Computed values

According to DFT (r2SCAN), the Bi-C pair (Bi_Si–C_i) in c-silicon (charge +1) (remark: such values missed their lab check; one k-point can split like atoms by about 0.3 eV; the frozen core may make Si's shifts 10 to 20% too large) has an initial-state Si 2p core-level shift ΔEB with respect to the perfect crystal for the atom at 3.6 Å from the defect centre of 0.55 eV, an initial-state Si 2p core-level binding-energy shift relative to the perfect crystal (single atom 3.7 Å from the defect center, lower value of the 2 inequivalent sites at that distance) of 0.26 eV, an initial-state chemical shift of the silicon 2p binding energy, referenced to the perfect lattice, for the atom with the higher value of 2 distinct kinds lying 3.7 Å from the centre of the defect of 0.55 eV, an average initial-state Si 2p core-level shift (CLS, binding-energy scale) from pristine bulk for 2 atoms in the shell 4.2 Å from the defect center, lower in value of the shell's 2 environments of 0.36 eV, an initial-state chemical shift of the silicon 2p binding energy, referenced to the perfect lattice, for the atom with the higher value of 2 distinct kinds lying 4.2 Å from the centre of the defect of 0.69 eV and a mean initial-state Si 2p binding energy shift of 2 atoms at 4.4 Å from the defect centre, relative to the pristine crystal of 0.15 eV.

According to DFT (r2SCAN), C on O's site next to Ge on Si's site in alpha-quartz SiO2 (P3221) (charge -2) (remark: such values missed their lab check; the frozen core may make Si's shifts 10 to 20% too large) has an initial-state Si 2p core-level shift ΔEB with respect to the perfect crystal for the atom at 0.9 Å from the defect centre of -2.48 eV, an initial-state Si 2p core-level shift ΔEB with respect to the perfect crystal for the atom at 2.7 Å from the defect centre of -2.33 eV, an initial-state Si 2p core-level shift ΔEB with respect to the perfect crystal for the atom at 3.2 Å from the defect centre of -1.66 eV and an initial-state Si 2p core-level shift ΔEB with respect to the perfect crystal for the atom at 5.0 Å from the defect centre of -3.14 eV.